Calculated properties

| Crystal | Space group | System | Theory | Result |
|---|---|---|---|---|
| CrHf2Ir | P4/mmm | - | LDA | calculated electronic band gap 0.00 eV |
| Cs2LaLuS4 | P-3m1 | neutral O interstitial defect (O_i), 32 atoms/cell | LDA | calculated maximum bandgap in the neighbourhood of the Fermi energy 2.050 eV; calculated E_LUMO − E_HOMO 2.050 eV |
| B2Co3Mn | Fmm2 | (110) slab, 7.2 Å slab | r2SCAN | net magnetization 1.22 Bohr magnetons per atom |
| Cl4Cs2F2Mn | I4/mmm | neutral F vacancy (V_F), 36 atoms/cell | DD-r2SCANH | calculated maximum bandgap in the neighbourhood of the Fermi energy 3.090 eV; calculated E_LUMO − E_HOMO 3.090 eV; net spin magnetisation per cell 13 Bohr magnetons; maximum local spin moment 3.668 Bohr magnetons |